Compound, Space group, Method, V/N [Å3/atom]
ErAl₂Ge₂, P-3m1, r2SCAN, 20.3